Relaxed structures from a DFT study of O at the Σ5 (001) twist grain boundary in fcc Rh

They can include metastable forms and reference structures, such as a clean host or a free molecule. Learned potentials proposed many of the starting structures, and made any amorphous part.

A periodic cell (ORh149), relaxed in r2SCAN with the first 20 atoms held:
150
Lattice="6.0093 6.0093 0 -6.0093 6.0093 0 -1.7949 2.9904 29.013" pbc="T T T"
Rh 1.199 3.612 0.053
Rh 1.199 9.621 0.053
Rh -1.803 6.61 1.849
Rh 4.206 6.611 1.849
Rh 0.623 1.818 2.097
Rh -0.586 4.186 2.097
Rh -4.228 5.393 2.096
Rh 1.781 5.392 2.096
Rh 0.623 7.827 2.097
Rh -3.02 9.035 2.098
Rh 2.989 9.035 2.098
Rh -0.586 10.195 2.097
Rh -1.814 4.178 28.816
Rh -4.18 5.386 28.814
Rh -3.021 7.82 28.818
Rh 2.988 7.82 28.818
Rh -5.389 9.029 28.817
Rh 0.62 9.029 28.817
Rh -1.814 10.187 28.816
Rh -4.18 11.394 28.814
Rh -1.215 2.377 3.917
Rh -2.408 4.805 3.919
Rh 3.604 4.805 3.92
Rh -0.021 5.997 3.917
Rh -3.601 7.193 3.918
Rh 2.406 7.191 3.921
Rh -1.213 8.384 3.914
Rh -0.019 12.009 3.918
Rh 1.198 3.593 3.952
Rh 1.196 9.601 3.953
Rh 0.587 1.769 5.831
Rh -0.623 4.178 5.827
Rh -4.22 5.39 5.832
Rh 1.791 5.386 5.836
Rh -1.818 6.578 5.833
Rh 4.193 6.58 5.834
Rh 0.583 7.772 5.828
Rh -3.007 8.983 5.831
Rh 2.995 8.983 5.834
Rh -0.621 10.187 5.831
Rh -1.218 2.362 7.731
Rh 1.175 3.564 7.731
Rh -2.44 4.762 7.735
Rh -0.027 5.953 7.742
Rh -3.617 7.187 7.737
Rh 2.385 7.171 7.736
Rh -1.205 8.36 7.735
Rh 1.176 9.57 7.73
Rh -2.43 10.767 7.733
Rh -0.02 11.978 7.731
Rh -0.622 4.152 9.644
Rh -4.223 5.345 9.628
Rh 1.771 5.349 9.641
Rh -1.834 6.541 9.63
Rh 4.168 6.546 9.636
Rh -5.429 7.757 9.634
Rh 0.581 7.756 9.634
Rh -3.046 8.961 9.637
Rh 2.975 8.956 9.637
Rh -0.63 10.165 9.627
Rh -1.254 2.296 11.529
Rh -2.434 4.727 11.549
Rh -0.005 5.942 11.545
Rh -3.645 7.128 11.538
Rh -1.235 8.368 11.501
Rh 1.197 9.56 11.533
Rh -2.466 10.771 11.544
Rh -0.026 11.95 11.483
Rh 1.156 3.53 11.569
Rh 2.402 7.117 11.578
Rh -1.8 6.572 13.341
Rh 0.542 7.799 13.334
Rh -0.678 10.142 13.314
Rh -0.648 4.113 13.377
Rh -5.559 7.653 13.372
Rh -3.061 8.905 13.383
Rh 3.02 8.858 13.4
Rh -4.15 5.328 13.557
Rh 1.763 5.363 13.558
O -0.952 11.923 14.217
Rh -1.183 8.454 15.421
Rh -1.163 2.534 15.471
Rh 3.556 6.157 15.477
Rh 0.054 4.914 15.639
Rh 1.257 7.292 15.625
Rh -3.582 9.726 15.649
Rh 0.126 10.944 15.614
Rh -2.381 6.053 15.671
Rh -4.699 7.307 15.654
Rh 2.44 9.71 15.666
Rh 0.621 9.094 17.448
Rh -1.762 10.295 17.444
Rh -1.759 4.269 17.493
Rh -4.171 5.482 17.521
Rh 1.867 5.508 17.474
Rh -0.555 6.699 17.464
Rh -2.94 7.896 17.479
Rh 3.061 7.88 17.456
Rh -5.368 9.097 17.472
Rh -0.565 12.72 17.461
Rh -1.165 2.465 19.38
Rh 0.032 4.869 19.38
Rh -2.355 6.075 19.383
Rh -4.773 7.282 19.38
Rh 1.239 7.269 19.389
Rh -1.156 8.486 19.368
Rh -3.564 9.683 19.369
Rh 2.433 9.667 19.382
Rh 0.023 10.877 19.373
Rh -2.355 12.084 19.372
Rh -1.775 4.255 21.275
Rh -4.176 5.457 21.28
Rh 1.836 5.459 21.281
Rh -0.568 6.667 21.283
Rh -2.978 7.859 21.272
Rh 3.037 7.855 21.278
Rh -5.376 9.069 21.274
Rh 0.631 9.066 21.278
Rh -1.776 10.266 21.279
Rh -0.565 12.669 21.282
Rh 0.029 4.843 23.182
Rh -2.38 6.042 23.18
Rh -4.784 7.254 23.181
Rh 1.224 7.255 23.182
Rh -7.191 8.448 23.179
Rh -1.186 8.45 23.179
Rh -3.583 9.653 23.178
Rh 2.431 9.651 23.178
Rh 0.032 10.851 23.182
Rh -2.377 12.048 23.183
Rh -1.776 4.231 25.082
Rh -4.19 5.438 25.082
Rh -0.585 6.633 25.078
Rh -2.986 7.827 25.081
Rh 3.026 7.827 25.079
Rh -5.399 9.035 25.082
Rh 0.611 9.035 25.082
Rh -1.777 10.24 25.082
Rh -4.191 11.448 25.081
Rh -0.583 12.642 25.079
Rh 0.007 4.83 26.998
Rh -2.379 6.021 26.997
Rh -4.809 7.215 26.996
Rh 1.201 7.215 26.995
Rh -7.197 8.408 26.997
Rh -1.188 8.408 26.997
Rh -3.595 9.622 26.958
Rh 2.414 9.621 26.958
Rh 0.007 10.839 26.998
Rh -2.38 12.03 26.996

A periodic cell (ORh149), relaxed in r2SCAN with the first 20 atoms held:
150
Lattice="6.0093 6.0093 0 -6.0093 6.0093 0 -1.7949 2.9904 29.013" pbc="T T T"
Rh 1.199 3.612 0.053
Rh 1.199 9.621 0.053
Rh -1.803 6.61 1.849
Rh 4.206 6.611 1.849
Rh 0.623 1.818 2.097
Rh -0.586 4.186 2.097
Rh -4.228 5.393 2.096
Rh 1.781 5.392 2.096
Rh 0.623 7.827 2.097
Rh -3.02 9.035 2.098
Rh 2.989 9.035 2.098
Rh -0.586 10.195 2.097
Rh -1.814 4.178 28.816
Rh -4.18 5.386 28.814
Rh -3.021 7.82 28.818
Rh 2.988 7.82 28.818
Rh -5.389 9.029 28.817
Rh 0.62 9.029 28.817
Rh -1.814 10.187 28.816
Rh -4.18 11.394 28.814
Rh -1.201 2.378 3.917
Rh -2.395 4.81 3.915
Rh 3.614 4.811 3.915
Rh -0.006 6.003 3.918
Rh -3.588 7.197 3.921
Rh 2.419 7.196 3.918
Rh -1.2 8.39 3.915
Rh -0.004 12.011 3.92
Rh 1.206 3.596 3.957
Rh 1.209 9.605 3.956
Rh 0.612 1.773 5.834
Rh -0.599 4.187 5.833
Rh -4.19 5.394 5.839
Rh 1.813 5.394 5.835
Rh -1.789 6.592 5.831
Rh 4.216 6.586 5.835
Rh 0.612 7.786 5.833
Rh -2.985 8.991 5.831
Rh 3.024 8.988 5.831
Rh -0.596 10.197 5.828
Rh -1.179 2.368 7.732
Rh 1.213 3.578 7.736
Rh -2.391 4.772 7.729
Rh 0.004 5.983 7.738
Rh -3.58 7.189 7.735
Rh 2.419 7.173 7.741
Rh -1.173 8.393 7.739
Rh 1.225 9.58 7.742
Rh -2.394 10.78 7.727
Rh 0.019 11.984 7.736
Rh -0.574 4.177 9.632
Rh -4.183 5.372 9.634
Rh 1.831 5.37 9.64
Rh -1.786 6.563 9.637
Rh 4.226 6.555 9.631
Rh -5.37 7.769 9.642
Rh 0.625 7.764 9.64
Rh -2.99 8.977 9.642
Rh 3.015 8.98 9.632
Rh -0.588 10.174 9.637
Rh -1.172 2.356 11.461
Rh 1.242 3.545 11.543
Rh -2.389 4.761 11.536
Rh 2.434 7.151 11.544
Rh -1.196 8.36 11.52
Rh 1.225 9.589 11.534
Rh 0.054 11.983 11.541
Rh 0.046 5.936 11.559
Rh -3.612 7.154 11.571
Rh -2.391 10.779 11.578
Rh -0.549 4.063 13.345
Rh 0.609 7.786 13.344
Rh -1.741 6.534 13.357
Rh 4.356 6.645 13.364
Rh -2.999 8.887 13.403
Rh 3.027 8.964 13.358
Rh -0.597 10.147 13.354
Rh -4.198 5.352 13.55
Rh 1.867 5.386 13.588
O -6.15 7.927 14.093
Rh -4.735 7.288 15.358
Rh -1.208 8.445 15.416
Rh -1.342 2.514 15.531
Rh 0.004 4.908 15.631
Rh -2.442 6.042 15.65
Rh 2.329 9.689 15.649
Rh -0.023 10.9 15.633
Rh 1.208 7.247 15.661
Rh -3.634 9.704 15.65
Rh -2.457 12.037 15.662
Rh -3.037 7.86 17.441
Rh -0.614 12.689 17.445
Rh -1.833 4.255 17.47
Rh -4.25 5.5 17.459
Rh 1.776 5.46 17.517
Rh -0.634 6.673 17.471
Rh 2.987 7.867 17.492
Rh -5.427 9.062 17.451
Rh 0.561 9.063 17.47
Rh -1.814 10.252 17.472
Rh -1.215 2.451 19.373
Rh -0.036 4.848 19.377
Rh -2.427 6.064 19.377
Rh -4.831 7.263 19.372
Rh 1.168 7.264 19.388
Rh -1.225 8.459 19.38
Rh -3.623 9.644 19.372
Rh 2.382 9.663 19.371
Rh -0.024 10.865 19.369
Rh -2.414 12.067 19.378
Rh -1.827 4.243 21.276
Rh -4.224 5.445 21.279
Rh 1.792 5.445 21.271
Rh -0.616 6.64 21.282
Rh -3.024 7.843 21.281
Rh 2.988 7.848 21.273
Rh -5.426 9.055 21.276
Rh 0.58 9.055 21.274
Rh -1.823 10.253 21.274
Rh -0.611 12.656 21.28
Rh -0.004 4.832 23.181
Rh -2.414 6.028 23.181
Rh -4.821 7.244 23.182
Rh 1.189 7.242 23.178
Rh -7.23 8.44 23.176
Rh -1.22 8.437 23.178
Rh -3.616 9.641 23.177
Rh 2.389 9.639 23.177
Rh -0.008 10.842 23.182
Rh -2.414 12.041 23.179
Rh -1.802 4.223 25.082
Rh -4.216 5.431 25.081
Rh -0.608 6.625 25.078
Rh -3.009 7.82 25.078
Rh 2.999 7.821 25.078
Rh -5.422 9.028 25.081
Rh 0.585 9.027 25.081
Rh -1.801 10.234 25.082
Rh -4.215 11.441 25.081
Rh -0.609 12.636 25.078
Rh -0.005 4.826 26.996
Rh -2.393 6.017 26.994
Rh -4.821 7.211 26.996
Rh 1.187 7.212 26.997
Rh -7.209 8.404 26.996
Rh -1.2 8.405 26.996
Rh -3.607 9.619 26.958
Rh 2.402 9.618 26.958
Rh -0.005 10.835 26.998
Rh -2.393 12.027 26.994

A slab (ORh150), relaxed in r2SCAN with the first 20 atoms held:
151
Lattice="6.0093 6.0093 0 -6.0093 6.0093 0 0 0 39.71" pbc="T T F"
Rh 0.605 3.029 19.661
Rh -1.831 4.188 19.656
Rh 4.178 4.187 19.656
Rh -4.195 5.39 19.652
Rh 1.814 5.39 19.652
Rh -3.036 7.826 19.664
Rh 2.973 7.825 19.664
Rh 0.605 9.038 19.661
Rh -0.605 6.606 19.913
Rh 5.404 6.606 19.913
Rh -3.582 3.59 21.702
Rh 2.427 3.589 21.702
Rh -1.147 4.804 21.945
Rh -2.357 7.175 21.948
Rh 3.652 7.175 21.948
Rh -1.147 10.813 21.945
Rh 0.012 2.368 21.956
Rh -4.791 6.016 21.954
Rh 1.218 6.016 21.954
Rh 0.012 8.377 21.956
O -0.613 6.61 5.475
Rh 1.184 1.205 6.488
Rh -1.215 2.397 6.486
Rh 2.393 3.605 6.493
Rh -0.012 4.821 6.451
Rh -2.401 6.012 6.453
Rh 3.603 6.006 6.489
Rh 1.178 7.208 6.453
Rh -1.211 8.399 6.451
Rh 2.393 9.615 6.491
Rh -0.007 10.822 6.486
Rh 0.583 3.024 8.291
Rh -1.818 4.188 8.321
Rh -4.199 5.417 8.289
Rh 1.809 5.405 8.322
Rh 5.398 6.61 8.308
Rh -3.031 7.815 8.321
Rh 2.976 7.803 8.289
Rh 0.596 9.032 8.321
Rh -1.806 10.196 8.291
Rh -0.611 6.61 8.371
Rh -1.196 2.405 10.219
Rh 2.393 3.605 10.209
Rh -0.008 4.805 10.216
Rh -2.415 6.006 10.216
Rh 3.594 6.025 10.218
Rh -4.816 7.195 10.218
Rh 1.193 7.213 10.216
Rh -1.215 8.414 10.216
Rh 2.393 9.614 10.21
Rh -0.026 10.814 10.219
Rh 0.592 3.003 12.123
Rh -1.811 4.205 12.125
Rh 4.195 4.207 12.123
Rh -4.218 5.407 12.122
Rh 1.793 5.409 12.124
Rh -0.611 6.61 12.131
Rh 5.398 6.61 12.127
Rh -3.015 7.81 12.124
Rh 2.995 7.812 12.122
Rh 0.589 9.014 12.125
Rh 1.193 1.205 14.025
Rh -1.216 2.404 14.026
Rh 2.393 3.605 14.014
Rh -0.002 4.808 14.026
Rh -2.414 6.001 14.025
Rh 3.594 6.005 14.025
Rh 1.191 7.219 14.024
Rh -1.22 8.412 14.026
Rh 2.393 9.614 14.014
Rh -0.007 10.816 14.026
Rh 0.582 3.001 15.923
Rh -1.806 4.207 15.922
Rh 4.204 4.208 15.922
Rh -4.219 5.416 15.924
Rh 1.791 5.415 15.923
Rh -0.612 6.61 15.921
Rh 5.398 6.61 15.921
Rh -3.013 7.805 15.923
Rh 2.997 7.804 15.924
Rh 0.583 9.011 15.923
Rh 1.179 1.199 17.842
Rh -1.21 2.391 17.84
Rh 2.392 3.603 17.799
Rh -0.014 4.82 17.836
Rh -2.4 6.013 17.838
Rh 3.61 6.012 17.839
Rh 1.179 7.208 17.841
Rh -1.209 8.4 17.839
Rh 2.393 9.613 17.799
Rh -0.013 10.829 17.837
Rh -0.57 0.582 23.81
Rh -1.785 2.991 23.771
Rh 0.644 4.186 23.772
Rh -2.977 5.379 23.771
Rh 3.033 5.38 23.771
Rh -0.57 6.591 23.81
Rh -4.171 7.808 23.774
Rh 1.838 7.809 23.774
Rh -1.785 9.001 23.771
Rh 0.644 10.195 23.772
Rh 0.032 2.394 25.685
Rh -3.574 3.589 25.686
Rh 2.436 3.589 25.686
Rh -1.173 4.783 25.685
Rh -4.769 5.99 25.685
Rh 1.241 5.99 25.685
Rh -2.38 7.196 25.686
Rh 3.63 7.196 25.686
Rh 0.032 8.404 25.685
Rh -1.173 10.792 25.685
Rh -0.57 0.584 27.585
Rh -1.772 2.982 27.581
Rh 0.632 4.195 27.581
Rh -2.968 5.391 27.582
Rh 3.041 5.391 27.581
Rh -0.57 6.593 27.585
Rh -4.181 7.795 27.581
Rh 1.828 7.795 27.581
Rh -1.772 8.991 27.581
Rh 0.632 10.205 27.581
Rh 0.031 2.387 29.493
Rh -3.575 3.588 29.489
Rh 2.435 3.588 29.489
Rh -1.171 4.79 29.493
Rh -4.776 5.992 29.494
Rh 1.234 5.992 29.494
Rh -2.374 7.194 29.494
Rh 3.636 7.194 29.494
Rh 0.031 8.396 29.493
Rh -1.171 10.799 29.493
Rh -0.57 0.584 31.399
Rh -1.772 2.989 31.397
Rh 0.632 4.188 31.397
Rh -2.975 5.391 31.398
Rh 3.035 5.391 31.398
Rh -0.57 6.593 31.399
Rh -4.174 7.795 31.398
Rh 1.835 7.795 31.398
Rh -1.772 8.998 31.397
Rh 0.632 10.197 31.397
Rh 0.031 2.387 33.219
Rh -3.575 3.588 33.22
Rh 2.435 3.588 33.22
Rh -1.171 4.79 33.219
Rh -4.777 5.992 33.219
Rh 1.232 5.992 33.219
Rh -2.372 7.194 33.219
Rh 3.637 7.194 33.219
Rh 0.031 8.396 33.219
Rh -1.171 10.8 33.219

A slab (ORh150), relaxed in r2SCAN with the first 20 atoms held:
151
Lattice="6.0093 6.0093 0 -6.0093 6.0093 0 0 0 39.71" pbc="T T F"
Rh 0.605 3.029 19.661
Rh -1.831 4.188 19.656
Rh 4.178 4.187 19.656
Rh -4.195 5.39 19.652
Rh 1.814 5.39 19.652
Rh -3.036 7.826 19.664
Rh 2.973 7.825 19.664
Rh 0.605 9.038 19.661
Rh -0.605 6.606 19.913
Rh 5.404 6.606 19.913
Rh -3.582 3.59 21.702
Rh 2.427 3.589 21.702
Rh -1.147 4.804 21.945
Rh -2.357 7.175 21.948
Rh 3.652 7.175 21.948
Rh -1.147 10.813 21.945
Rh 0.012 2.368 21.956
Rh -4.791 6.016 21.954
Rh 1.218 6.016 21.954
Rh 0.012 8.377 21.956
Rh 1.19 1.201 6.489
Rh -1.213 2.403 6.489
Rh 2.392 3.605 6.489
Rh -0.011 4.807 6.489
Rh -2.415 6.009 6.489
Rh 3.595 6.009 6.489
Rh 1.19 7.21 6.489
Rh -1.213 8.412 6.489
Rh 2.392 9.614 6.49
Rh -0.011 10.816 6.489
Rh 0.59 3.003 8.311
Rh -1.815 4.206 8.311
Rh 4.195 4.206 8.311
Rh -4.218 5.407 8.311
Rh 1.791 5.407 8.311
Rh -0.612 6.609 8.311
Rh 5.397 6.609 8.311
Rh -3.016 7.811 8.311
Rh 2.993 7.811 8.311
Rh 0.59 9.013 8.311
Rh 1.19 1.2 10.218
Rh -1.212 2.403 10.218
Rh 2.392 3.605 10.216
Rh -0.012 4.806 10.218
Rh -2.414 6.01 10.218
Rh 3.595 6.01 10.218
Rh 1.19 7.209 10.218
Rh -1.212 8.412 10.218
Rh 2.392 9.614 10.216
Rh -0.012 10.816 10.218
Rh 0.589 3.004 12.126
Rh -1.813 4.206 12.126
Rh 4.196 4.206 12.126
Rh -4.218 5.408 12.126
Rh 1.792 5.409 12.126
Rh -0.612 6.609 12.13
Rh 5.397 6.609 12.13
Rh -3.016 7.81 12.126
Rh 2.994 7.81 12.126
Rh 0.589 9.013 12.126
Rh 1.191 1.207 14.024
Rh -1.219 2.403 14.025
Rh 2.392 3.605 14.022
Rh -0.005 4.807 14.025
Rh -2.415 6.002 14.025
Rh 3.594 6.002 14.025
Rh 1.191 7.217 14.024
Rh -1.218 8.412 14.025
Rh 2.393 9.614 14.022
Rh -0.005 10.817 14.025
Rh 0.582 3.001 15.923
Rh -1.806 4.207 15.922
Rh 4.204 4.207 15.922
Rh -4.219 5.416 15.924
Rh 1.79 5.416 15.924
Rh -0.612 6.61 15.922
Rh 5.397 6.61 15.922
Rh -3.013 7.804 15.924
Rh 2.996 7.804 15.924
Rh 0.582 9.01 15.923
Rh 1.179 1.198 17.842
Rh -1.208 2.391 17.84
Rh 2.392 3.603 17.8
Rh -0.015 4.819 17.837
Rh -2.4 6.013 17.839
Rh 3.609 6.013 17.839
Rh 1.179 7.207 17.842
Rh -1.208 8.4 17.84
Rh 2.392 9.613 17.8
Rh -0.015 10.829 17.837
Rh -0.57 0.582 23.809
Rh -1.785 2.992 23.771
Rh 0.644 4.186 23.771
Rh -2.978 5.38 23.771
Rh 3.034 5.38 23.771
Rh -0.57 6.591 23.809
Rh -4.171 7.809 23.774
Rh 1.838 7.808 23.774
Rh -1.785 9 23.771
Rh 0.644 10.195 23.771
Rh 0.03 2.396 25.684
Rh -3.575 3.589 25.686
Rh 2.434 3.588 25.685
Rh -1.175 4.784 25.685
Rh -4.768 5.993 25.686
Rh 1.242 5.989 25.685
Rh -2.379 7.197 25.685
Rh 3.63 7.196 25.685
Rh 0.032 8.402 25.684
Rh -1.174 10.789 25.686
Rh -0.57 0.583 27.584
Rh -1.774 2.981 27.58
Rh 0.63 4.199 27.583
Rh -2.969 5.391 27.581
Rh 3.041 5.391 27.581
Rh -0.569 6.589 27.587
Rh -4.187 7.796 27.584
Rh 1.828 7.796 27.581
Rh -1.767 8.99 27.584
Rh 0.632 10.206 27.581
Rh 0.026 2.38 29.496
Rh -3.575 3.586 29.493
Rh 2.432 3.582 29.48
Rh -1.177 4.789 29.495
Rh -4.772 5.987 29.49
Rh 1.239 5.992 29.495
Rh -2.372 7.199 29.486
Rh 3.635 7.197 29.498
Rh 0.034 8.403 29.497
Rh -1.178 10.805 29.488
Rh -0.588 0.587 31.418
Rh -1.765 2.989 31.397
Rh 0.639 4.187 31.378
Rh -2.986 5.37 31.408
Rh 3.043 5.411 31.407
Rh -0.578 6.594 31.381
Rh -4.178 7.789 31.381
Rh 1.826 7.795 31.395
Rh -1.77 9.004 31.38
Rh 0.647 10.194 31.415
Rh 0.071 2.403 33.212
Rh 2.441 3.586 33.208
Rh -1.146 4.813 33.207
Rh -4.774 5.997 33.218
Rh 1.209 5.971 33.206
Rh -2.38 7.197 33.207
Rh -0.009 8.379 33.211
Rh -1.176 10.793 33.218
Rh -3.605 3.653 33.331
Rh 3.664 7.129 33.332
O 3.062 8.41 34.567

A slab (ORh150), relaxed in r2SCAN with the first 20 atoms held:
151
Lattice="6.0093 6.0093 0 -6.0093 6.0093 0 0 0 39.71" pbc="T T F"
Rh 0.605 3.029 19.661
Rh -1.831 4.188 19.656
Rh 4.178 4.187 19.656
Rh -4.195 5.39 19.652
Rh 1.814 5.39 19.652
Rh -3.036 7.826 19.664
Rh 2.973 7.825 19.664
Rh 0.605 9.038 19.661
Rh -0.605 6.606 19.913
Rh 5.404 6.606 19.913
Rh -3.582 3.59 21.702
Rh 2.427 3.589 21.702
Rh -1.147 4.804 21.945
Rh -2.357 7.175 21.948
Rh 3.652 7.175 21.948
Rh -1.147 10.813 21.945
Rh 0.012 2.368 21.956
Rh -4.791 6.016 21.954
Rh 1.218 6.016 21.954
Rh 0.012 8.377 21.956
O 5.399 6.611 5.476
Rh 1.178 1.198 6.453
Rh -1.211 2.389 6.45
Rh 2.394 3.605 6.491
Rh -0.007 4.813 6.485
Rh -2.407 6.005 6.488
Rh 3.609 6.012 6.453
Rh 1.185 7.214 6.488
Rh -1.215 8.407 6.485
Rh 2.394 9.614 6.493
Rh -0.011 10.83 6.451
Rh 0.596 3.022 8.321
Rh -1.805 4.186 8.29
Rh -4.2 5.405 8.321
Rh 1.811 5.416 8.289
Rh -0.611 6.61 8.308
Rh -3.033 7.803 8.289
Rh 2.979 7.815 8.321
Rh 0.584 9.033 8.29
Rh -1.818 10.197 8.321
Rh 5.398 6.61 8.37
Rh 1.193 1.204 10.215
Rh -1.214 2.405 10.216
Rh 2.394 3.605 10.209
Rh -0.026 4.805 10.219
Rh -2.415 6.025 10.218
Rh 3.594 6.006 10.215
Rh 1.193 7.195 10.218
Rh -1.196 8.415 10.219
Rh 2.394 9.614 10.208
Rh -0.007 10.815 10.216
Rh 0.589 3.005 12.125
Rh -1.814 4.207 12.122
Rh 4.198 4.205 12.125
Rh -4.216 5.409 12.124
Rh 1.792 5.407 12.122
Rh -0.611 6.61 12.126
Rh 5.398 6.61 12.131
Rh -3.014 7.812 12.122
Rh 2.994 7.81 12.124
Rh 0.592 9.012 12.122
Rh 1.191 1.209 14.024
Rh -1.22 2.403 14.025
Rh 2.393 3.605 14.013
Rh -0.006 4.806 14.026
Rh -2.415 6.005 14.025
Rh 3.596 6.001 14.024
Rh 1.193 7.214 14.025
Rh -1.215 8.413 14.026
Rh 2.393 9.614 14.014
Rh -0.002 10.817 14.025
Rh 0.583 3.002 15.922
Rh -1.805 4.208 15.922
Rh 4.204 4.207 15.921
Rh -4.218 5.415 15.923
Rh 1.791 5.416 15.924
Rh -0.612 6.61 15.921
Rh 5.398 6.61 15.92
Rh -3.012 7.804 15.924
Rh 2.996 7.805 15.923
Rh 0.583 9.01 15.923
Rh 1.179 1.198 17.841
Rh -1.209 2.391 17.839
Rh 2.393 3.604 17.799
Rh -0.013 4.819 17.837
Rh -2.4 6.012 17.839
Rh 3.61 6.013 17.838
Rh 1.179 7.208 17.842
Rh -1.209 8.4 17.84
Rh 2.393 9.613 17.799
Rh -0.014 10.829 17.836
Rh -0.57 0.582 23.81
Rh -1.785 2.991 23.771
Rh 0.644 4.186 23.772
Rh -2.977 5.38 23.771
Rh 3.033 5.38 23.771
Rh -0.57 6.591 23.81
Rh -4.171 7.808 23.774
Rh 1.838 7.808 23.774
Rh -1.785 9.001 23.771
Rh 0.644 10.195 23.772
Rh 0.032 2.394 25.685
Rh -3.574 3.589 25.686
Rh 2.436 3.589 25.686
Rh -1.173 4.783 25.685
Rh -4.769 5.99 25.685
Rh 1.241 5.99 25.685
Rh -2.379 7.196 25.686
Rh 3.63 7.196 25.686
Rh 0.032 8.404 25.686
Rh -1.173 10.792 25.685
Rh -0.57 0.584 27.585
Rh -1.772 2.981 27.581
Rh 0.632 4.195 27.581
Rh -2.968 5.391 27.582
Rh 3.041 5.391 27.582
Rh -0.57 6.593 27.585
Rh -4.181 7.795 27.582
Rh 1.828 7.795 27.582
Rh -1.772 8.991 27.581
Rh 0.632 10.205 27.581
Rh 0.031 2.387 29.494
Rh -3.574 3.588 29.489
Rh 2.435 3.588 29.489
Rh -1.171 4.79 29.494
Rh -4.775 5.992 29.494
Rh 1.234 5.992 29.494
Rh -2.374 7.194 29.494
Rh 3.636 7.194 29.494
Rh 0.031 8.396 29.494
Rh -1.171 10.799 29.494
Rh -0.57 0.584 31.4
Rh -1.772 2.989 31.397
Rh 0.632 4.188 31.397
Rh -2.975 5.391 31.398
Rh 3.035 5.391 31.398
Rh -0.57 6.593 31.4
Rh -4.174 7.795 31.398
Rh 1.835 7.795 31.398
Rh -1.772 8.998 31.397
Rh 0.632 10.197 31.397
Rh 0.031 2.387 33.22
Rh -3.575 3.588 33.22
Rh 2.435 3.588 33.22
Rh -1.171 4.79 33.22
Rh -4.777 5.992 33.22
Rh 1.232 5.992 33.22
Rh -2.372 7.194 33.22
Rh 3.637 7.194 33.22
Rh 0.031 8.396 33.22
Rh -1.171 10.8 33.22
